Crystal  System  Functional  Remark  Result
bare, unpassivated (101) surface of the anatase polymorph of TiO2  surface Ti atom (bonded to 5 O, and to N of the adsorbate; 0.4 Å below the adsorbate-free surface's top heavy atom) beside the adsorbed product of the step SiH3* → SiH2* + H* (earlier: SiH3(NiPr2) dissociates at its bond to NiPr2), adsorbate coverage of 0.86 per nm²  r2SCAN ΔSCF on r2SCAN+rVV10 geometries  its lab check passed, but had no case like this; its calibration, in a metal, may not carry over; the product may have lower forms; less sure for a transition metal in a compound  core-level Ti 2p3/2 binding energy (from the vacuum level of the adsorbate-free surface, calibrated to one measured line) 462.73 eV
bare C54-TiSi2(001)  surface Ti atom (bonded to 8 Si, and to 2 C of the adsorbate; level with the adsorbate-free surface's top heavy atom) beside intact adsorbed C2H2, coverage 0.64 per nm²  RPBE ΔSCF on r2SCAN+rVV10 geometries  its lab check passed, but had no case like this; the thin slab distorts; the surface is metastable, as it has a lower form; its calibration, in a metal, may not carry over  core-level Ti 2p3/2 binding energy (from the Fermi level, calibrated to one measured line) 453.71 eV
clean TiN(100)  surface Ti atom (bonded to 5 N, and to Br of the adsorbate; level with the adsorbate-free surface's top heavy atom; one of 4 alike) beside intact adsorbed TiBr4, adsorbate coverage of 0.86 per nm²  RPBE ΔSCF on r2SCAN+rVV10 geometries  its lab check passed, but had no case like this; its calibration, in a metal, may not carry over  core-level Ti 2p3/2 binding energy (from the Fermi level, calibrated to one measured line) 454.86 eV